First-principles data

wurtzite GaN (P63mc), interstitial H next to interstitial N, charge +1, spin 1/2, about C1 symmetry, nucleus: Ga with 4 N at 1.90 to 1.94 Å, 1.92 Å from the atom with the most spin | DFT-HSE06 (remark: the isotropic part lacks core polarization) | principal value of A(⁶⁹Ga) closest to zero: -58.8 MHz | intermediate-magnitude principal value of the ⁶⁹Ga hyperfine tensor: -59.4 MHz | ⁶⁹Ga A-tensor eigenvalue of largest magnitude: -64.5 MHz
monoclinic Ga<sub>2</sub>O<sub>3</sub>, (F<sub>O</sub> + N<sub>O</sub>) complex, charge +1, spin 1/2, on the O site with 3 Ga at a mean 1.91 Å and the O site with 3 Ga at a mean 1.87 Å, about C1 symmetry, nucleus: Ga with 3 O at 1.83 to 1.86 Å and 1 N at 1.89 Å, 1.89 Å from the atom with the most spin | DFT-HSE06 (remark: the isotropic part lacks core polarization) | principal value of A(⁶⁹Ga) closest to zero: -113 MHz | intermediate-magnitude principal value of the ⁶⁹Ga hyperfine tensor: -120 MHz | ⁶⁹Ga A-tensor eigenvalue of largest magnitude: -123 MHz
InGaZnO4 (P2/m), Rh on Ga's site, Ga and Zn ordered in rows, charge +1, spin 1/2, about Cs symmetry, nucleus: Ga with 5 O at 1.85 to 2.19 Å, 3.4 Å from the atom with the most spin, mean of 2 alike | DFT-HSE06 (remark: the isotropic part lacks core polarization) | principal value of A(⁶⁹Ga) closest to zero: 58.2 MHz | intermediate-magnitude principal value of the ⁶⁹Ga hyperfine tensor: 58.8 MHz | ⁶⁹Ga A-tensor eigenvalue of largest magnitude: 76.2 MHz
zincblende GaAs (No. 216), Ga<sub>As</sub>, charge +1, spin 3/2, about Td symmetry, nucleus: Ga with 4 As at 2.45 to 2.46 Å, 4.72 Å from the atom with the most spin, mean of 12 alike | DFT-HSE06 (remark: the ground state is unsure; the isotropic part lacks core polarization) | principal value of A(⁶⁹Ga) closest to zero: -3.77 MHz | intermediate-magnitude principal value of the ⁶⁹Ga hyperfine tensor: -4.10 MHz | ⁶⁹Ga A-tensor eigenvalue of largest magnitude: -4.45 MHz
α-quartz SiO2 (P3221), Ga on Si's site next to N on O's site, charge +1, spin 1/2, about C1 symmetry, nucleus: Ga with 3 O at 1.74 to 2.06 Å and 1 N at 1.95 Å, part of the defect, 1.95 Å from the atom with the most spin | DFT-HSE06 (remark: the isotropic part lacks core polarization) | principal value of A(⁶⁹Ga) closest to zero: -93.6 MHz | intermediate-magnitude principal value of the ⁶⁹Ga hyperfine tensor: -97.8 MHz | ⁶⁹Ga A-tensor eigenvalue of largest magnitude: -104 MHz
zincblende GaP, O<sub>P</sub>, charge 0, spin 1/2, about C3v symmetry, nucleus: Ga with 4 P at 2.36 Å, 3.87 Å from the atom with the most spin, mean of 3 alike | DFT-HSE06 (remark: the isotropic part lacks core polarization) | principal value of A(⁶⁹Ga) closest to zero: 107 MHz | intermediate-magnitude principal value of the ⁶⁹Ga hyperfine tensor: 109 MHz | ⁶⁹Ga A-tensor eigenvalue of largest magnitude: 124 MHz